DFT results

Task: estimate the HSE06 (partly with r2SCAN force constants) + T-matrix and Boltzmann transport result for Mg on the Si site in 3C-SiC (charge state -2, free-carrier scattering neglected, defect concentration 1 × 10²⁰ cm⁻³) (remark: the same calculation in r2SCAN missed its lab check on dopants that give free carriers; the defect's scattering is probably a little low; may not be converged in the phonon mesh).
Answer: 300 K lattice thermal conductivity with phonon MFPs boundary-limited to 20 nm 33.0 W/m·K, 300 K lattice thermal conductivity with phonon MFPs boundary-limited to 100 nm 82.1 W/m·K and 300 K lattice thermal conductivity with phonon MFPs boundary-limited to 1000 nm 174 W/m·K